RPBE ΔSCF on r2SCAN+rVV10 geometries predicts that a C atom (bonded to 3 H and C; one of 4 alike) of intact adsorbed Zr(NEtMe)4 on adsorbate-free Ru(0001) (coverage 0.63 per nm²) (remark: its lab check passed, but had no case like this) has a C 1s core-level binding energy relative to E_F (calibrated against one experimental peak) of 284.69 eV.
LC-ωPBE-D3(BJ)/SMD//B3LYP-D4 predicts that H2O2-mediated Sc–O bond scission in the Sc2O3 model cluster Sc(OH)F(H2O)-OSc(OH)2(H2O) in water without cleavage of the etchant's O–O bond (3 further explicit waters, etchant at 1 mol/L, a path on which the metal first binds the new group) (remark: this method missed its lab check; in ωB97M-V/SMD it lies below a neighboring minimum, so is no barrier from that side; includes the metal's uptake of water; the metal may hold too few waters; forms with a further bridge, which can be much lower, were left out) has a G(TS2) − G(separated reactants) for H transfer at 25 °C of -79.8 kJ/mol.
RPBE//r2SCAN+rVV10 predicts that the etch reaction SnF4(s) + 4 HNMe2(g) → Sn(NMe2)4(g) + 4 HF(g) of periodic bulk crystal of SnF4 in I4/mmm (remark: only r2SCAN+rVV10 has a lab check's verdict) has an overall energy of reaction per atom etched of 3.24 eV.
ωB97M-V//ωB97X-D3(BJ) gives a protonolysis intermediate (Ta(OH)3Br2 + H2O → Ta(OH)4Br + HBr, gas phase) (singlet, whose only reacting bonds are the old H-O and the new Ta-O) (remark: not checked against measurements) an enthalpy relative to the separated reactants at 298 K of -17.2 kJ/mol.
binary-encounter-Bethe (BEB) theory on G0W0 levels//ωB97X-D3(BJ) gives gaseous AsH2(CF3) (name: (trifluoromethyl)arsine) (remark: not checked against measurements) a Maxwellian electron-impact ionization rate coefficient at T_e = 2 eV of 1.1e-16 m³/s, a Maxwellian electron-impact ionization rate coefficient at T_e = 3 eV of 1.1e-15 m³/s, a Maxwellian electron-impact ionization rate coefficient at T_e = 5 eV of 8.3e-15 m³/s and a Maxwellian electron-impact ionization rate coefficient at T_e = 10 eV of 5.1e-14 m³/s.
DFT-r2SCAN predicts that an O atom (bonded to 1 In and 3 Zn at 1.89 to 2.16 Å) in amorphous InZnO_x (In/Zn = 1/5) (defect-free, quenched sample 4) (remark: such values missed their lab check; a learned potential made the glass) has a ¹⁷O quadrupole coupling C_Q (eQV_zz/h) of 2.24 MHz and a η (EFG) of 0.42.
DD-r2SCAN gives tin incorporated on the titanium sublattice in anatase (TiO2) (net spin 1 μB at charge +1 and 0 μB at charge 0) (remark: from an extrapolated curve; such values missed their lab check) a reorganization energy in charge state +1, from the optimized geometry of charge state 0 of 1.09 eV and an electron–phonon coupling strength (Huang–Rhys factor) in charge state +1, from the geometry of charge state 0 of 24.
DFT-r2SCAN predicts that C_O with added H near the a-Al2O3/a-InGaZnO4 interface (0.1 Å into the amorphous InGaZnO4 from interface 2) (remark: one site in one model; its depth differs with its charge; not checked against measurements) has a H binding energy at fixed charge state q = 0 (free-atom reference, positive = bound) of 2.98 eV and a H binding energy at fixed charge state q = -1 (free-atom reference, positive = bound) of 4.05 eV.
r2SCAN on HSE06 geometries gives hafnium incorporated on the lanthanum sublattice complexed with strontium incorporated on the lanthanum sublattice in A-La2O3 (charge +1, spin 1/2, about C1 symmetry, nucleus: O with 1 O at 2.42 Å and 5 La at 2.66 to 2.81 Å, with the most spin) (remark: a lower, rearranged state exists; in a test radical the isotropic part was over 25% off the all-electron value) an isotropic ¹⁷O hyperfine constant A_iso of -96.0 MHz and a ¹⁷O dipolar hyperfine coupling T (A∥ = a_iso + 2T) of -103 MHz.
r2SCAN+rVV10 predicts that the band of the twist of CH2 bonded to C and Si (mixed with the rock of CH3 bonded to C; one mode per cell) at the reacting site before the step O-H* + O-Si(nPr)Cl2* → (O)2Si(nPr)Cl* + HCl (earlier: Si(nPr)Cl3 binds at O-H and loses Cl as HCl) on a-SiO2 (4.1 OH/nm²) (1.5 nm² cell) (remark: such values missed their lab check in r2SCAN+rVV10; one small patch, and a learned potential made the glass) has a wave number (harmonic) of 1013 cm-1.
HSE06 on r2SCAN geometries gives an O atom (of a hydroxyl; neighbours Ga at 1.95 Å (which has 3 O), Zn at 2.05 Å (4 O); H at 0.970 Å; 0.97 Å from the defect) at interstitial H (charge -1; as a hydroxyl; nearest metals Ga at 2.5 Å, Zn at 2.6 Å, Zn at 2.7 Å, Ga at 2.7 Å and Ga at 3.6 Å) in amorphous GaZnO_x (Ga/Zn = 1/1) (remark: such values missed their lab check; a learned potential made the glass; metals trap two of the electrons; includes a lasting rearrangement of the glass) a ¹⁷O quadrupole coupling C_Q (eQV_zz/h) of -7.12 MHz and a η (EFG) of 0.73.
DFT-HSE06 gives Li on Mg's site next to N on O's site in MgO in Fm-3m (charge +3, spin 1/2, about Cs symmetry, nucleus: Mg with 5 O at 1.95 to 2.14 Å and 1 N at 2.34 Å, 2.34 Å from the atom with the most spin, mean of 2 alike) a magnesium-25 quadrupole coupling constant eQV_zz/h of 7.00 MHz, a quadrupole asymmetry parameter of 0.28, a net spin within the atom's Voronoi cell of 0.005 electrons, a PAW-sphere s spin population of the atom of -0.001 electrons and a d-projected spin magnetization within the atom's PAW sphere of 0.001 electrons.
B3LYP-D4/C-PCM gives the third intermediate in the aqueous cleavage of the Si-N bond of Si(NH2)F2-N(SiH3)2 (a cluster model of silicon nitride) by F⁻ with NH4⁺ (3 further explicit waters, etchant at 1 mol/L, its parts already together, associative path; at this point: adduct) an internuclear distance of the scissile Si–N bond to the leaving group of 1.830 Å, a new-bond length d(Si–O) of 1.765 Å and an angle of the new bond relative to the bond to the leaving group of 94 deg.
DFT-HSE06 predicts that carbon incorporated on the boron sublattice complexed with carbon incorporated on the boron sublattice in hexagonal BN (at the measured lattice, charge +1, spin 1/2, about C2v symmetry, nucleus: B with 3 N at 1.43 to 1.46 Å, 2.46 Å from the atom with the most spin) (remark: in a test radical the isotropic part was over 25% off the all-electron value) has a boron-11 hyperfine tensor eigenvalue closest to zero of -2.65 MHz, an intermediate-magnitude principal value of A(¹¹B) of -2.91 MHz, a boron-11 HFC principal value (largest in magnitude) of -4.91 MHz and a core spin-polarisation contribution to the ¹¹B Fermi contact term of 0.52 MHz.
LDA on rescaled PBEsol geometries predicts that the (3 3 -2)-oriented surface of MoSi2 (C11b structure, unreconstructed, vicinal to (110), second lowest-energy edge termination in PBEsol at midway chemical potentials, whose least coordinated atom is Si with 5 neighbours, stoichiometric) (remark: not checked against measurements) has a work function Φ of 4.59 eV.
CCSD(T)//ωB97X-D3(BJ) predicts that the gas-phase ligand exchange SiHCl2CH3 + Al(CH3)3 → SiCl2(CH3)2 + AlH(CH3)2 (remark: not checked against measurements) has an enthalpy change from reactants to products at 298 K of -13.1 kJ/mol.
r2SCAN+rVV10//rev-vdW-DF2 gives solid Er(C11H24N3)(C5H5)2 (C11H24N3 has SMILES CC(C)[N-]C(=NC(C)(C)C)NC(C)C) (molecular crystal, space group Pbca, 8 formula units per primitive cell) (remark: the same calculation in rev-vdW-DF2 missed its lab check on differences between like compounds) a static-lattice sublimation energy of 143.1 kJ/mol and a Δ_subH at 298 K (approximated by static Δ_subE − 2RT) of 138.2 kJ/mol.
DFT-HSE06 predicts that platinum incorporated on the tellurium sublattice in alpha-TeO2 (remark: spin-orbit coupling matters here, and is left out; less sure for a partly filled d or f shell; the host's gap may be too narrow) has a (+1/0) CTL above the VBM of 0.56 eV, a (+1/0) CTL below the CBM of 3.64 eV, a (0/−1) CTL above the VBM of 1.10 eV, a (0/−1) CTL below the CBM of 3.10 eV, a (−1/−2) CTL above the VBM of 1.61 eV and a (−1/−2) CTL below the CBM of 2.58 eV.
DFT-r2SCAN predicts that an ordered alloy with Y substituting for 1 of 4 Al atoms in AlN in P6_3mc (wurtzite structure, neutral Al3YN4 cell of symmetry P3m1, Y fills whole (0001) planes, in tension along [0001], other stresses relaxed) (remark: the cell distorts with no load, and only one orientation of that was followed; a plane has slipped, so the cell is no longer wurtzite) has a length of the most stretched Al–N bond at 0% tensile strain of 1.860 Å, a length of the most stretched Al–N bond at 1% tensile strain of 1.870 Å, a length of the most stretched Al–N bond at 2.5% tensile strain of 1.888 Å, a length of the most stretched Al–N bond at 5% tensile strain of 1.921 Å, a length of the most stretched Al–N bond at 7.5% tensile strain of 1.959 Å and a length of the most stretched Al–N bond at 10% tensile strain of 2.004 Å.
DFT-r2SCAN predicts that an O atom (neighbours Zn at 1.88 Å (which has 3 O), Zn at 1.97 Å (4 O), In at 2.00 Å (4 O); 2.32 Å from the defect) at an O vacancy holding one H (charge 0; as H on metal; the missing O was bonded to 2 In and 1 Zn; nearest metals Zn at 1.9 Å, In at 1.9 Å, In at 2.9 Å, In at 2.9 Å and Ga at 3.2 Å) in non-crystalline In–Ga–Zn oxide with [In]:[Ga]:[Zn] = 4:2:3 (remark: not checked against measurements; a learned potential made the glass; this form is never the stable one in HSE06) has a ¹⁷O Fermi contact term of -14.8 MHz, a smallest-magnitude principal component of the oxygen-17 hyperfine interaction of -4.4 MHz, an intermediate-magnitude principal value of the ¹⁷O hyperfine tensor of -4.8 MHz and a principal ¹⁷O hyperfine coupling constant of largest magnitude of -35.1 MHz.
DD-PBE0 on HSE06 geometries gives scandium incorporated on the hafnium sublattice complexed with a hydrogen interstitial in ZrHfO4 in Pc (polar orthorhombic phase, Hf and Zr in alternate (001) planes, charge -1, spin 1/2, about C1 symmetry, nucleus: O with 2 Hf at 2.11 to 2.27 Å and 2 Zr at 2.14 to 2.23 Å, 2.23 Å from the atom with the most spin) (remark: this charge is never the stable one) an isotropic ¹⁷O hyperfine constant A_iso of -11.4 MHz, a ¹⁷O dipolar hyperfine coupling T (A∥ = a_iso + 2T) of -5.86 MHz and a net spin within the atom's Voronoi cell of 0.055 electrons.
r2SCAN-D4/SMD//B3LYP-D4 predicts that the NH3-aided aqueous reaction of water with the SiCN model cluster Si(CH2SiH3)(OH)2-NHSiH3 that breaks the Si–N bond (3 further explicit waters, etchant at 1 mol/L, associative path) (remark: this method missed its lab check) has a relative Gibbs energy of the pre-reactive complex (25 °C, separated reactants as zero) of 9.4 kJ/mol, a Gibbs free energy of the first transition state (Si-O bond formation and H transfer) relative to the separated reactants at 25 °C of 56.3 kJ/mol, a ΔG of the first intermediate (adduct) vs. separated reactants at 25 °C of 53.2 kJ/mol, a G(TS2) − G(separated reactants) for H transfer at 25 °C of 60.1 kJ/mol, a relative free energy at 25 °C of the adduct formed as the second intermediate, with the sum of the isolated reactants set to zero of 31.8 kJ/mol and a product-complex free energy at 25 °C, referenced to the free reactants of -26.9 kJ/mol.
r2SCAN+rVV10 gives the etch reaction PbF2(s) + 2 PMe3(g) → PbF2(PMe3)2(g) of bulk PbF2 in Fm-3m an overall energy of reaction per atom etched of 0.92 eV.
optB86b-vdW on r2SCAN geometries predicts that tin incorporated on the silicon sublattice in Ni2Si in Pnma (remark: not checked against measurements) has a solution energy of Sn relative to bulk Sn and bulk Si of 1.69 eV.